Task: estimate the r2SCAN+rVV10 result for one NH3 molecule in PSG with a cation fraction P/(P + Si) of 1/9 (model Si32P4O74) (at one cell's lowest site, centred 2.41 Å from the nearest atom of the undisturbed glass, closest contact H to O 1.80 Å) (remark: not checked against measurements; the glass is a bond-switching model).
Answer: insertion energy (from the gas phase, negative when bound) -0.70 eV and ZPE term in the dissolution energy 0.17 eV

Task: estimate the PBEsol ΔSCF on r2SCAN+rVV10 geometries result for a surface O atom (bonded to Si, and to Hf of the adsorbate; 0.8 Å below the adsorbate-free surface's top heavy atom) beside reacted HfCl4 (split into Cl3Hf (on O) and Cl (on Si)) on dried a-SiO2 with strained, exposed Si atoms and 1.4 free OH groups per nm² (coverage 0.69 per nm²) (remark: its lab check passed, but had no case like this; one small patch, and a learned potential made the glass; the surface is metastable, as it has a lower form; other products may be lower).
Answer: oxygen 1s ionisation energy referred to the adsorbate-free surface's vacuum level after calibration against a single measured line 537.55 eV and O 1s chemical shift referenced to the substrate's own O 1s line -0.62 eV

Task: estimate the HSE06 ΔSCF on r2SCAN+rVV10 geometries result for a Ga atom (bonded to 3 C, and to N of the surface) of intact adsorbed GaEt3 on β-Si3N4(0001) (6.0 NH2/nm², 6.0 NH/nm²) (coverage 0.67 per nm²) (remark: its lab check passed, but had no case like this; its calibration, in a metal, may not carry over).
Answer: gallium 2p3/2 ionisation energy referred to the adsorbate-free surface's vacuum level after calibration against a single measured line 1119.81 eV

Task: estimate the DFT-PBEsol result for the P_{i} defect in orthorhombic PtSi (Pnma) (remark: not checked against measurements; the crystal distorts easily, so it may depend on the cell).
Answer: defect formation energy relative to the lowest-energy P site at the Pt-rich limit where a native defect becomes spontaneous 3.41 eV, defect formation energy relative to the lowest-energy P site at the Si-rich limit where a native defect becomes spontaneous 2.69 eV and relative formation energy of P (most stable site = 0) at chemical potentials midway between the two limits 2.93 eV

Task: estimate the RPBE//rev-vdW-DF2 result for the reaction SiH2N(CH3)2* → SiHN(CH3)2* + H* on Si-terminated MnP-type RhSi(011) (axes b < a < c).
Answer: forward barrier Ea,fwd, referenced to the adsorbed reactant 0.46 eV

Q: What does RPBE on rev-vdW-DF2 geometries give for one Pb atom on free-standing pristine monolayer 1H-NbS2 (remark: the same calculation in r2SCAN+rVV10 missed its lab check)?
A: The binding energy at the most stable site, relative to the free atom (positive = bound) is 3.34 eV and the relative energy of the permeation transition state (reference: isolated atom) is 2.52 eV.

Task: estimate the a collision-limit estimate on ωB97M(2)//PBE0-D3(BJ) result for the gas-phase reaction GaCl2(OH) → GaCl2 + OH (remark: not checked against measurements).
Answer: upper-bound log10 k(p→∞) at 200 °C, with k in s⁻¹ -28.6, upper-bound log10 k(p→∞) at 300 °C, with k in s⁻¹ -20.5 and upper-bound log10 k(p→∞) at 400 °C, with k in s⁻¹ -14.9

Task: estimate the LAK on r2SCAN geometries result for a Zn atom (bonded to 4 O; to 5 O without the defect; 2.31 Å from the defect) at an O vacancy holding one H (charge +1; as H on metal; the missing O was bonded to 1 In and 3 Zn; nearest metals Zn at 1.9 Å, Zn at 1.9 Å, Zn at 2.3 Å, In at 2.4 Å and Ga at 3.6 Å) in amorphous InGaZnO4 (cooled at 270 K/ps) (remark: such values missed their lab check; a learned potential made the glass).
Answer: zinc-67 quadrupolar coupling C_Q 32.5 MHz

Q: What does HSE06 (partly with r2SCAN force constants) + T-matrix and Boltzmann transport give for the C_{N} defect in cubic BN (F-43m) (charge -1, no free-carrier scattering, 1e20 defects/cm³) (remark: the same calculation in r2SCAN missed its lab check on dopants that give free carriers; the defect's scattering is probably a little low)?
A: The reduction in lattice thermal conductivity at 300 K is 1.8 % and the additional thermal resistivity at 300 K is 0.021 m K/kW.

Task: estimate the HSE06 on r2SCAN geometries result for an O atom (bonded to 1 In and 3 Zn; 1.82 Å from the defect) at an O vacancy (charge +2; the missing O was bonded to 2 In and 2 Zn; nearest metals In at 1.6 Å, Zn at 2.8 Å, In at 2.8 Å, Zn at 3.2 Å and Zn at 3.2 Å) in amorphous In-Zn mixed oxide with a molar In-to-Zn ratio of 1:3 (remark: such values missed their lab check; a learned potential made the glass; includes a lasting rearrangement of the glass; the sign means little, as η is near 1).
Answer: ¹⁷O NMR quadrupolar coupling parameter C_Q -4.38 MHz

Q: What does optB88-vdW//rev-vdW-DF2 give for the reaction 2 Ru(dmbd)(CO)3(g) + 3 SiH3N(CH3)2(g) → Ru2Si3(s) + 3 CH3NCH2(g) + 6 C2H2(g) + 6 CO(g) + 10 H2(g) (dmbd: 2,3-dimethylbutadiene) (remark: this method missed its lab check, putting depositions too far uphill)?
A: The reaction energy (electronic) is 21.94 eV, the free energy change of the reaction at 200 °C, 1 bar of each gas is 6.38 eV, the free energy change of the reaction at 300 °C, 1 bar of each gas is 3.64 eV and the free energy change of the reaction at 400 °C, 1 bar of each gas is 0.89 eV.

Q: What does harmonic transition-state theory on RPBE//rev-vdW-DF2 give for the reaction AlHF* → AlH* + F* on Rh(111)?
A: The lg(k_rev/s⁻¹) at 300 °C, site-normalised, unit coverages is 12.0.

Task: estimate the rev-vdW-DF2 result for H atom transfer from adsorbed CH3N(CH2)CHCH(CH3)O to the Si-terminated NiSi2(111) surface, leaving CH3CH(O)CHN(CH2)CH2* (remark: the barrier may be too low, as DFT didn't follow the whole path).
Answer: C-H separation at the saddle point for the dissociating bond 1.86 Å, magnitude of the imaginary vibrational wavenumber at the saddle point, slab kept rigid 392 cm⁻¹, total net Bader charge of the adsorbed species in the TS geometry -2.02 e and change in forward activation energy on including zero-point energy -0.14 eV

Task: estimate the r2SCAN-D4//ωB97X-D3(BJ) result for the gas-phase dissociation HfCl4(C2H4) → HfCl4 + C2H4 (remark: not checked against measurements).
Answer: bond dissociation energy at 0 K 0.17 eV

Q: What does harmonic transition-state theory on r2SCAN+rVV10//rev-vdW-DF2 give for the reaction Co(cyclo[CCHCHCHCH])* → Co* + cyclo[CCHCHCHCH]* on Co/Si-terminated CoSi(100) (remark: the same calculation in rev-vdW-DF2 missed its lab check on barriers; the energy of spin polarization is rev-vdW-DF2's; no saddle was found on the path; the slab's lower magnetic state isn't used)?
A: The log10 of the forward rate coefficient in s⁻¹ at 200 °C is -9.6, the log10 of the forward rate coefficient in s⁻¹ at 300 °C is -5.3, the log10 of the forward rate coefficient in s⁻¹ at 400 °C is -2.3 and the lg(k_rev/s⁻¹) at 300 °C, site-normalised, unit coverages is 8.1.

Task: estimate the r2SCAN ΔSCF result for the Sb_{Si}–Te_{Si} center in Si (charge +1, atom: Sb with 3 Si at 2.55 Å and 1 Te at 3.27 Å, part of the defect) (remark: such values missed their lab check, which had only other elements; one k-point can split like atoms by about 0.3 eV).
Answer: Sb 3d core-level binding energy shift relative to substitutional Sb on the Si site in charge state +1 -0.90 eV, initial-state component of the Sb 3d XPS chemical shift, referenced to antimony substituting for silicon in the +1 charge state -0.88 eV and final-state component of the Sb 3d CLS (vs. Sb_Si with q = +1) -0.02 eV